formula	case	functional	remark	²⁷Al isotropic hyperfine coupling constant [MHz]	²⁷Al anisotropic hyperfine constant b (A∥ = a + 2b) [MHz]
w-aluminum nitride	complex of a Be-on-Al substitution and a Hf-on-Al substitution, charge -1, spin 1/2, about C1 symmetry, nucleus: Al with 4 N at 1.88 to 1.92 Å, 3.0 Å from the atom with the most spin	DD-PBE0 on HSE06 geometries	the isotropic part lacks core polarization	3.28	6.33